When NiCu3Ga (space group Cmcm, no. 63) is calculated with r2SCAN meta-GGA, the volume per atom is 11.9 Å3/atom.